Ba2ZnAu [P3m1]
functional: rSCAN
volume: 42 Å³/atom

NaGaAs [C2/m], at 1.5 GPa
functional: DFT-PBEsol
volume: 22 Å³/atom

BaNi2Cd [R-3m]
functional: MACE-MPA-0 (machine-learned potential)
volume: 24 Å³/atom

PdB [I4/mmm]
functional: DFT-HSE06
volume: 13 Å³/atom